Calculated properties

Crystal & Space group & Case & Functional & Remark & Result \\
\hline
excess Bi atom in non-crystalline Ta$_{75}$Si$_{25}$ & - & initially placed in the largest voids and relaxed, averaged over sites & r2SCAN meta-GGA & this method missed its lab check; a learned potential made the glass; some hops end in hardly any well; single hops understate the barrier to diffusion & barrier of the easiest single hop 2.22 eV; solution energy at the easiest hop's saddle (against bulk Bi) 5.13 eV \\
water-induced Si–Br bond scission in the Si(SiH$_{3}$)$_{3}$–Br cluster model of post-halogen-etch Si in aqueous media & - & in neat water with 2 additional explicit waters, associative route & ωB97M-V/SMD//B3LYP-D4 & this method missed its lab check; no saddle was found, so a constrained structure stands in for it & electronic energy of the first transition state relative to the separated reactants (Si-O forms) -23.2 kJ/mol \\
reaction Ni(CH2CHCH2)(Cp)* → Ni(CH2CHCH2)* + (Cp)* on Ni/Si-terminated NiSi(111) precovered with 5.2 Cl per nm² & - & 1.16 nm² surface supercell & harmonic transition-state theory on RPBE//rev-vdW-DF2 & the saddle has no imaginary mode on a rigid slab; the layer rearranges into a higher form than its reference, and a lower one may exist; the search may have missed a lower arrangement of the layer; DFT didn't follow the whole path; may be too fast, as any rise to the separated fragments isn't counted & log10 of the reaction probability per collision from the gas (300 °C, if the layer doesn't block it) -25.1 \\
the gas-phase ion-pair formation e⁻ + ZrCl4(PH3) → ZrCl4⁻ + PH3⁺ + e⁻ & - & - & CCSD(T)//ωB97X-D3(BJ) & not checked against measurements & thermochemical threshold energy at 0 K 8.64 eV \\
zinc-doped ZrO$_{2}$ in the polar Pca2_1 phase, Zn on 3.12% of cation sites with compensating V_O on 1.56% of O sites & - & (001) film, 0% biaxial strain, Zr$_{31}$ZnO$_{63}$ SQS cell, homogeneous polarization switching via Pbcm with O crossing the cation planes & r²SCAN+rVV10 & - & volume per cation site (at the transition state) 33.19 Å³; calculated band gap (at the transition state) 3.64 eV \\
single Cr atom on suspended 1H-MoS$_{2}$ monolayer with a nearest opposite-face pair of S vacancies at 4% biaxial tension & - & - & HSE06+rVV10 on r²SCAN+rVV10 geometries & not checked against measurements; assumes that the spin changes freely & barrier to pass through the sheet from where it lands 1.85 eV \\
alpha-aluminum oxide & - & Ag$_{\mathrm{Al}}$ center, spin state with total moment 2 μB for defect charge 0 and 1 μB for defect charge -1 & HISS & the carrier changes its orbital on the way; such barriers missed their lab check, and real ones can be far lower & classical capture barrier from the configuration-coordinate curves (hole capture at charge -1) 1.05 eV; Marcus capture barrier (hole capture at charge -1) 0.78 eV \\
polar orthorhombic (Pca21) HfO2 with Y on 6.25% of the cation sites and compensating vacancies on 1.56% of the O sites & - & (111) film at +1% biaxial strain, one quasi-random Hf30Y2O63 cell, uniform polarization reversal with oxygen crossing the cation planes, through Pbcm & DFT (PBEsol) & the same calculation in r2SCAN+rVV10 missed its lab check; real films switch at far lower fields & intrinsic coercive field from the path's steepest slope (forward) 19.9 MV/cm; intrinsic coercive field from the path's steepest slope (backward) 19.1 MV/cm \\
rearranged form of α-cristobalite SiO2(101) with NH2 & - & recoil ejection of Si(NH2) from the surface, single 25.7 eV recoil event, entire Si(NH$_{2}$) fragment knocked perpendicularly away from the surface, initially held by 3 Si–O bonds with its Si atom 2.35 Å lower than the highest atom, lateral cell area 1.63 nm², 0 K & r²SCAN molecular dynamics & - & kinetic energy of the Si(NH2) along the normal (at 5.1 fs) 22.63 eV; kinetic energy of the Si(NH2) along the normal (at 10.35 fs) 17.04 eV; kinetic energy of the Si(NH2) along the normal (at 16.9 fs) 11.39 eV; kinetic energy of the Si(NH2) along the normal (at 24.75 fs) 8.17 eV; kinetic energy of the Si(NH2) along the normal (at 33.48 fs) 6.50 eV; kinetic energy of the Si(NH2) along the normal (at 43.61 fs) 5.17 eV \\
a Si dangling bond (backed by three O) near the interface of SiO2 on Si0.75Ge0.25(110) strained to Si & - & 4.3 Å into the amorphous SiO2 from interface 2, total charge 0, reaction: Si-H → bare Si + H on a nearby anion & RPBE & one path at one site in one model; the same calculation in HSE06 missed its lab check & forward barrier 3.47 eV \\
InP & F-43m & S on P's site at the P core of the 90° Shockley partial, Burgers vector 1/6⟨112⟩, line along ⟨110⟩, glide plane (111), core structure: glide set, with the double-period reconstruction, one defect per 16.7 Å of line & HSE06 on r²SCAN geometries & not checked against measurements & most stable charge state (at the core, Fermi level at mid-gap) 1 e; most stable charge state (in the bulk, Fermi level at mid-gap) 1 e \\
H⁺ release in aqueous medium ([As(C$_{2}$H$_{4}$NO$_{2}$)(OH)$_{2}$] + H$_{2}$O ⇄ [As(C$_{2}$H$_{4}$NO$_{2}$)(OH)$_{3}$]⁻ + H⁺) & - & ligand, in any protonation state: glycinate & LC-ωPBE-D3(BJ)/SMD//B3LYP-D4 with no outer waters and a literature proton hydration energy & the same calculation in ωB97M-V/SMD missed its lab check; the method's mean absolute error on like measurements is 4.1 log units & pKa at 25 °C 10.5 \\
Ga-Zn-O in the amorphous phase (Ga:Zn at. ratio 1:2) & - & O atom (bonded to 1 Ga and 3 Zn; 3.40 Å from the defect) at an O vacancy (charge 0; the missing O was bonded to 1 Ga and 3 Zn; nearest metals Zn at 1.5 Å, Ga at 1.7 Å, Zn at 2.2 Å, Zn at 2.2 Å and Zn at 3.3 Å) & r2SCAN meta-GGA & not checked against measurements; a learned potential made the glass; with the core hole its sign may differ & initial-state O 1s binding-energy shift (relative to its element's mean in the defect-free film) 0.06 eV; initial-state O 1s binding-energy shift (relative to the same atom without the defect) 0.02 eV \\
Ir vacancy migration along the Σ3 [1$\bar{1}$0](111) symmetric tilt GB of IrAl (CsCl structure) & - & - & DFT (PBEsol) & not checked against measurements & migration barrier in the easiest direction minus the bulk's, plus the segregation energy -1.35 eV \\
the reaction RhCl(PF3)2* → RhCl(PF3)* + PF3* on Rh(211) precovered with 7.9 CH3 per nm² & - & 1.78 nm² cell & harmonic transition-state theory on rev-vdW-DF2 & this method missed its lab check on clean surfaces' barriers; the layer rearranges into a higher form than its reference, and a lower one may exist; a pose with a barely broken bond is lower; an adsorbed state may be short-lived; the search may have missed a lower arrangement of the layer; only an estimate, as no saddle converged; may be too fast, as any rise to the separated fragments isn't counted & log10 of the forward rate constant in s⁻¹ (200 °C) 11.5; log10 of the forward rate constant in s⁻¹ (300 °C) 11.8; log10 of the forward rate constant in s⁻¹ (400 °C) 11.9 \\
clean β-Mo$_{2}$N(001) slab & - & ordered monolayer of the amine C6H7N (R-NH2 → RNH2*, R = phenyl), areal density 3.69 nm⁻², 2-molecule supercell & optB88-vdW on rev-vdW-DF2 geometries & not checked against measurements; r2SCAN+rVV10's magnetism here may be an artefact; the uncoated surface has a lower, rebuilt form; a ring has leant over, and binds through its carbons & reaction energy per molecule (from the uncoated surface and the gas, negative if favourable) -1.62 eV \\